crystal, space group, system, theory, peak p-type ZT at 900 K with the lattice thermal conductivity scaled from 300 K
ordered ZnSe0.5S0.5, P-4m2, -, "derived from AMSET without the carriers' screening of phonons (r2SCAN's bands fitted to HSE06's, with spin-orbit coupling), and from the phonons' Boltzmann equation (r2SCAN)", 0.232
ordered Mg0.75Hg0.25Te, I-42m, temperature: 300, "derived from AMSET without the carriers' screening of phonons (r2SCAN's bands fitted to HSE06's, with spin-orbit coupling), and from the phonons' Boltzmann equation (r2SCAN+rVV10)", 1.00